rev-vdW-DF2 gives ZrTiTa2Sn2Te12 (space group P1) (remark: doubtful: it includes the strain energy of another functional's geometry) a mixing enthalpy with respect to Cm ZrTaSnTe₆ and Cm TiTaSnTe₆ of 2.107 meV per atom.